Simulation summary

Calculations on Lu₃Os in Pnma, No. 62 (r2SCAN-optimized geometry with lattice parameters c < a < b) with r2SCAN + SOC + Boltzmann transport with a constant mean free path (remark: the same calculation in r2SCAN missed its lab check) yield an apparent carrier density from the size of the mean Hall coefficient at 295 K of 0.704 ×10²² cm⁻³ and a Hall mobility at 295 K per nm of mean free path of 2.25 cm²/(V s). With LAK + Boltzmann transport with a constant mean free path, we obtain for ZrNi₂ in Fd-3m, No. 227 (relaxed using the r2SCAN functional) (remark: the same calculation in r2SCAN missed its lab check; the lattice has imaginary phonons at 295 K in one or more functionals; the mean Hall coefficient's sign depends on the scattering that is assumed) an apparent carrier density from the size of the mean Hall coefficient at 295 K of 8.31 ×10²² cm⁻³ and a Hall mobility at 295 K per nm of mean free path of 0.614 cm²/(V s). With LAK + Boltzmann transport with a constant mean free path, we obtain for NbNiP₂ in Pnma, No. 62 (r²SCAN meta-GGA geometry, axes labelled c, a, b from longest to shortest) (remark: the same calculation in r2SCAN missed its lab check) an apparent carrier density from the size of the mean Hall coefficient at 295 K of 2.02 ×10²² cm⁻³ and a Hall mobility at 295 K per nm of mean free path of 1.19 cm²/(V s). With HSE06 + Boltzmann transport with a constant mean free path, we obtain for TaNiAs in Pnma, No. 62 (r²SCAN meta-GGA geometry, axes labelled c, a, b from longest to shortest) (remark: the same calculation in r2SCAN missed its lab check) an apparent carrier density from the size of the mean Hall coefficient at 295 K of 0.192 ×10²² cm⁻³ and a Hall mobility at 295 K per nm of mean free path of 6.03 cm²/(V s). With PBEsol + Boltzmann transport with a constant mean free path, we obtain for Li₂AuSn₂ in I4₁/amd, No. 141 (relaxed using the r2SCAN functional) (remark: the same calculation in r2SCAN missed its lab check) an apparent carrier density from the size of the mean Hall coefficient at 295 K of 1.05 ×10²² cm⁻³ and a Hall mobility at 295 K per nm of mean free path of 3.20 cm²/(V s). With r2SCAN + SOC + Boltzmann transport with a constant mean free path, we obtain for LaIrSi3 in I4mm (r2SCAN structure) (remark: the same calculation in r2SCAN missed its lab check) an apparent carrier density from the size of the mean Hall coefficient at 295 K of 7.22 ×10²² cm⁻³ and a Hall mobility at 295 K per nm of mean free path of 0.423 cm²/(V s). Calculations on L12 ScGa3 in Pm-3m (r2SCAN structure) with HSE06 + Boltzmann transport with a constant mean free path (remark: the same calculation in r2SCAN missed its lab check) yield an apparent carrier density from the size of the mean Hall coefficient at 295 K of 3.25 ×10²² cm⁻³ and a Hall mobility at 295 K per nm of mean free path of 2.07 cm²/(V s). With r2SCAN + Boltzmann transport with a constant mean free path, we obtain for Zr₂PdSb₃ in P-4m2, No. 115 (relaxed using the r2SCAN functional) (remark: this method missed its lab check; the bands' parts of the mean Hall coefficient nearly cancel, so unequal scattering could change even its sign; so anisotropic that a polycrystal's value can lie far from the mean) an apparent carrier density from the size of the mean Hall coefficient at 295 K of 2.11 ×10²² cm⁻³ and a Hall mobility at 295 K per nm of mean free path of 1.49 cm²/(V s). Calculations on Zr5Al4 in P63/mcm (r2SCAN structure) with r2SCAN + Boltzmann transport with a constant mean free path (remark: this method missed its lab check; so anisotropic that a polycrystal's value can lie far from the mean) yield an apparent carrier density from the size of the mean Hall coefficient at 295 K of 1.77 ×10²² cm⁻³ and a Hall mobility at 295 K per nm of mean free path of 1.80 cm²/(V s). With LAK + Boltzmann transport with a constant mean free path, we obtain for MAX-phase Zr₂InN (relaxed using the r2SCAN functional) (remark: the same calculation in r2SCAN missed its lab check) an apparent carrier density from the size of the mean Hall coefficient at 295 K of 2.54 ×10²² cm⁻³ and a Hall mobility at 295 K per nm of mean free path of 1.42 cm²/(V s). With r2SCAN + Boltzmann transport with a constant mean free path, we obtain for BaCu₈P₄ in I4/m, No. 87 (relaxed using the r2SCAN functional) (remark: this method missed its lab check; so anisotropic that a polycrystal's value can lie far from the mean) an apparent carrier density from the size of the mean Hall coefficient at 295 K of 1.72 ×10²² cm⁻³ and a Hall mobility at 295 K per nm of mean free path of 1.73 cm²/(V s). With r2SCAN + Boltzmann transport with a constant mean free path, we obtain for LiTi₃S₆ in P-3m1, No. 164 (relaxed using the r2SCAN functional) (remark: this method missed its lab check; without dispersion, so weakly bound layers or chains may lie too far apart; so anisotropic that a polycrystal's value can lie far from the mean; numerically unsure, as it hardly conducts in one direction) an apparent carrier density from the size of the mean Hall coefficient at 295 K of 0.761 ×10²² cm⁻³.